First-principles data

W(CO)6 adsorbed on bare Ge(100), with buckled dimers (p(2×2)), coverage 0.78 per nm², reacted: split into WC5O5 (on Ge) and CO (on Ge), 1 W-C bond opened by HSE06-D3//r2SCAN+rVV10 (remark: the same calculation in r2SCAN+rVV10 missed its lab check; other products may be lower) -> reactive chemisorption energy, gas-phase reference (negative = exothermic) -1.26 eV
WCl6 on a distorted clean cubic TaN(100) surface, coverage 0.65 per nm², reacted: split into WCl3 (on N and Ta) and 3 × Cl (on Ta), 3 W-Cl bonds opened by rev-vdW-DF2 (remark: the same calculation in r2SCAN+rVV10 missed its lab check; the thin slab distorts; the surface is metastable, as it has a lower form; other products may be lower) -> reactive chemisorption energy, gas-phase reference (negative = exothermic) -7.45 eV
SiMe3(NHSiMe3) adsorbed on bare Pt(111), coverage 0.94 per nm², reacted: split into Si2C5H16N (on Pt) and CH3 (on Pt), 1 Si-C bond opened by r2SCAN+rVV10 (remark: this method missed its lab check; other products may be lower) -> reactive chemisorption energy, gas-phase reference (negative = exothermic) -2.51 eV
acetylacetone (enol) adsorbed on bare bixbyite Y2O3(111), coverage 0.52 per nm², reacted: split into C5H7O2 (on Y) and H (on O), 1 O-H bond opened by rev-vdW-DF2//r2SCAN+rVV10 (remark: other products may be lower) -> reactive chemisorption energy, gas-phase reference (negative = exothermic) -3.03 eV
AlEt3 adsorbed on Si0.5Ge0.5(100)-(2×1), with one H on each dimer atom, coverage 0.82 per nm², reacted: split into AlC4H10 (on Ge) and C2H5 (on Si), 1 Al-C bond opened by rev-vdW-DF2//r2SCAN+rVV10 (remark: not checked against measurements; one random arrangement of the alloy; counts from the monomer, though the vapour can be largely dimers; other products may be lower) -> reactive chemisorption energy, gas-phase reference (negative = exothermic) -0.92 eV
Sn(NMe2)4 adsorbed on α-cristobalite SiO2(101) with 4.9 Si-CH3 per nm², coverage 0.61 per nm², reacted: split into SnC7H21N3 (with CH3 from the surface, unbound) and C2H6N (on Si), 1 Sn-N bond opened by r2SCAN+rVV10 (remark: not checked against measurements; other products may be lower) -> reactive chemisorption energy, gas-phase reference (negative = exothermic) -1.36 eV
Ti(OiPr)4 adsorbed on bare monoclinic ZrO2(-111), coverage 0.56 per nm², reacted: split into TiC9H21O3 (on O and Zr) and C3H7O (on Zr), 1 Ti-O bond opened by r2SCAN+rVV10 (remark: not checked against measurements; other products may be lower) -> reactive chemisorption energy, gas-phase reference (negative = exothermic) -3.78 eV
XeF2 on hydroxylated wz-ZnO(10-10) (3.0 terminal OH, 3.0 bridging OH, 3.0 H2O per nm²), coverage 0.75 per nm², reacted: split into Xe (unbound) and 2 × F (on Zn), 2 Xe-F bonds opened by rev-vdW-DF2//r2SCAN+rVV10 (remark: not checked against measurements; other products may be lower) -> reactive chemisorption energy, gas-phase reference (negative = exothermic) -1.44 eV
InMe3 adsorbed on hydroxylated rutile SnO2(110), with 4.7 terminal OH and 4.7 bridging OH per nm², coverage 0.78 per nm², reacted: split into InCH3 (on O) and C2H6 (unbound), 2 In-C bonds opened and 1 C-C bond formed by RPBE-D3//r2SCAN+rVV10 (remark: not checked against measurements; electrons probably enter the slab's conduction band, so it's sensitive to the cell and method; depends on the slab's thickness; other products may be lower) -> reactive chemisorption energy, gas-phase reference (negative = exothermic) -1.98 eV
AlMe2Cl adsorbed on bare monoclinic WO3(001), coverage 0.92 per nm², reacted: split into AlCH3Cl (on O and W) and CH3 (on O), 1 Al-C bond opened by rev-vdW-DF2//r2SCAN+rVV10 (remark: not checked against measurements; electrons probably enter the slab's conduction band, so it's sensitive to the cell and method; counts from the monomer, though the vapour can be largely dimers; other products may be lower) -> reactive chemisorption energy, gas-phase reference (negative = exothermic) -2.50 eV
RuO4 adsorbed on silicon (100)-(2×1) terminated with one H per dimer atom, coverage 0.85 per nm², reacted: split into RuO2 (on Si) and 2 × O (on Si), 2 Ru-O bonds opened by r2SCAN+rVV10 (remark: not checked against measurements; other products may be lower) -> reactive chemisorption energy, gas-phase reference (negative = exothermic) -7.09 eV
AlMe2Cl adsorbed on GaN(10-10), with one F on each top Ga and one H on each top N, coverage 1.01 per nm², reacted: split into AlCH3FCl (with F from the surface, on F) and CH3 (on Ga), 1 Al-C bond opened by rev-vdW-DF2//r2SCAN+rVV10 (remark: not checked against measurements; counts from the monomer, though the vapour can be largely dimers; other products may be lower) -> reactive chemisorption energy, gas-phase reference (negative = exothermic) -2.35 eV
trisilylamine adsorbed on bare Rh(111), coverage 1.01 per nm², reacted: split into Si3NH3 (on Rh) and 6 × H (on Rh), 6 Si-H bonds opened by vdW-DF2 (remark: the same calculation in r2SCAN+rVV10 missed its lab check) -> reactive chemisorption energy, gas-phase reference (negative = exothermic) -3.42 eV
HF adsorbed on Ir(111)-(2×2)-O with 0.25 ML O in fcc hollows, coverage 0.98 per nm², reacted: split into F (on Ir) and H (on O), 1 F-H bond opened by rev-vdW-DF2 (remark: not checked against measurements; other products may be lower) -> reactive chemisorption energy, gas-phase reference (negative = exothermic) -0.38 eV
FNO on the bare copper (111) surface, coverage 1.14 per nm², reacted: split into F (on Cu) and NO (on Cu), 1 F-N bond opened by rev-vdW-DF2 (remark: the same calculation in r2SCAN+rVV10 missed its lab check) -> reactive chemisorption energy, gas-phase reference (negative = exothermic) -1.89 eV
atomic O adsorbed on hydroxylated MgO(111), with 13.1 bridging OH per nm², coverage 1.09 per nm², reacted: O2H (with OH from the surface, on Mg) by RPBE-D3//r2SCAN+rVV10 (remark: not checked against measurements; other products may be lower) -> reactive chemisorption energy, gas-phase reference (negative = exothermic) -2.00 eV
AlMe3 adsorbed on fluorinated anatase TiO2(101), with 5.2 terminal F and 5.2 bridging F per nm², coverage 0.86 per nm², reacted: split into AlCH3 (on F) and C2H6 (unbound), 2 Al-C bonds opened and 1 C-C bond formed by rev-vdW-DF2//r2SCAN+rVV10 (remark: not checked against measurements; electrons probably enter the slab's conduction band, so it's sensitive to the cell and method; counts from the monomer, though the vapour can be largely dimers; other products may be lower) -> reactive chemisorption energy, gas-phase reference (negative = exothermic) -3.78 eV
Hf(NEt2)4 adsorbed on amorphous HfO2 with 6.7 OH per nm², coverage 0.42 per nm², reacted: HfC16H41N4 (with H from the surface, on O) by rev-vdW-DF2//r2SCAN+rVV10 (remark: not checked against measurements; one small patch, and a learned potential made the glass; other products may be lower) -> reactive chemisorption energy, gas-phase reference (negative = exothermic) -1.65 eV
B2H6 adsorbate on a clean AlN(10-10) substrate, coverage 1.08 per nm², reacted: 1 of its B on 1 N, 1 of its B on 1 Al, rearranged, and in the adsorbate 1 B-H bond opened by rev-vdW-DF2//r2SCAN+rVV10 (remark: not checked against measurements; other products may be lower) -> reactive chemisorption energy, gas-phase reference (negative = exothermic) -2.35 eV
ClF3 on Mo(110) precovered with 0.5 ML O in threefold hollow sites, (2×1) cell, coverage 0.89 per nm², reacted: split into Cl (on Mo) and 3 × F (on Mo), 3 Cl-F bonds opened by r2SCAN+rVV10 (remark: not checked against measurements) -> reactive chemisorption energy, gas-phase reference (negative = exothermic) -12.30 eV
NO on the bare titanium (0001) surface, coverage 0.84 per nm², reacted: split into N (on Ti) and O (on Ti), 1 N-O bond opened by rev-vdW-DF2 (remark: the same calculation in r2SCAN+rVV10 missed its lab check; the program warned about an electronic state; other products may be lower) -> reactive chemisorption energy, gas-phase reference (negative = exothermic) -9.98 eV
EtSH adsorbed on bare RuAl(110), coverage 1.00 per nm², reacted: split into C2H5S (on Ru) and H (on Ru), 1 S-H bond opened by r2SCAN+rVV10 (remark: this method missed its lab check; other products may be lower) -> reactive chemisorption energy, gas-phase reference (negative = exothermic) -3.15 eV
O3 on W(110) precovered with 0.5 ML O in threefold hollow sites, (2×1) cell, coverage 0.88 per nm², reacted: split into 3 × O (on W), 2 O-O bonds opened by rev-vdW-DF2 (remark: not checked against measurements) -> reactive chemisorption energy, gas-phase reference (negative = exothermic) -12.77 eV
AlMe2Cl adsorbed on bare β-Si3N4(0001), coverage 0.67 per nm², reacted: split into Al (on N), 2 × CH3 (on Si) and Cl (on Si), 2 Al-C and 1 Al-Cl bonds opened by HSE06-D3//r2SCAN+rVV10 (remark: not checked against measurements; counts from the monomer, though the vapour can be largely dimers; the surface is metastable, as it has a lower form; other products may be lower) -> reactive chemisorption energy, gas-phase reference (negative = exothermic) -7.60 eV
HCl adsorbate on a clean ZrN(100) substrate, coverage 0.73 per nm², reacted: split into Cl (on Zr) and H (on Zr), 1 Cl-H bond opened by RPBE (remark: the same calculation in r2SCAN+rVV10 missed its lab check; the program warned about an electronic state) -> reactive chemisorption energy, gas-phase reference (negative = exothermic) -2.04 eV
Hf(NEtMe)4 adsorbed on amorphous Al2O3 with 7.2 OH per nm², coverage 0.45 per nm², reacted: HfC12H33N4 (with H from the surface, on O) by r2SCAN+rVV10 (remark: not checked against measurements; one small patch, and a learned potential made the glass; the surface is metastable, as it has a lower form; other products may be lower) -> reactive chemisorption energy, gas-phase reference (negative = exothermic) -2.56 eV
Zr(NMe2)4 adsorbed on amorphous InGaZnO4 with 6.9 OH per nm², coverage 0.86 per nm², reacted: ZrC8H25N4 (with H from the surface, on Ga and O) by r2SCAN+rVV10 (remark: not checked against measurements; one small patch, and a learned potential made the glass; the surface is metastable, as it has a lower form; other products may be lower) -> reactive chemisorption energy, gas-phase reference (negative = exothermic) -3.76 eV
SiCl4 adsorbate on a clean InP(110) substrate, coverage 0.68 per nm², reacted: split into SiCl3 (on P) and Cl (on In), 1 Si-Cl bond opened by r2SCAN+rVV10 (remark: this method missed its lab check; other products may be lower) -> reactive chemisorption energy, gas-phase reference (negative = exothermic) -1.49 eV
MoOCl4 adsorbed on bare NiSi(010), in the setting Pnma, whose b is the shortest axis, coverage 0.89 per nm², reacted: split into MoOCl3 (on Ni and Si) and Cl (on Si), 1 Mo-Cl bond opened by vdW-DF2 (remark: not checked against measurements; the thin slab distorts; the surface is metastable, as it has a lower form; other products may be lower) -> reactive chemisorption energy, gas-phase reference (negative = exothermic) -3.00 eV
ZnEt2 adsorbed on bare GaAs(110), coverage 0.74 per nm², reacted: split into ZnC2H5 (on As) and C2H5 (on Ga), 1 Zn-C bond opened by HSE06-D3//r2SCAN+rVV10 (remark: the same calculation in r2SCAN+rVV10 missed its lab check; other products may be lower) -> reactive chemisorption energy, gas-phase reference (negative = exothermic) -1.84 eV
CF3COOH on Ru(0001)-(1×1)-H with H in fcc hollow sites, coverage 0.99 per nm², reacted: C2H2O2F3 (with H from the surface, on Ru) by vdW-DF2 (remark: not checked against measurements; other products may be lower) -> reactive chemisorption energy, gas-phase reference (negative = exothermic) -0.33 eV
SiMe3Cl adsorbed on bare β-Ga2O3(010), coverage 0.73 per nm², reacted: split into SiC3H9 (on O) and Cl (on Ga), 1 Si-Cl bond opened by RPBE-D3//r2SCAN+rVV10 (remark: not checked against measurements; the surface is metastable, as it has a lower form; other products may be lower) -> reactive chemisorption energy, gas-phase reference (negative = exothermic) -2.24 eV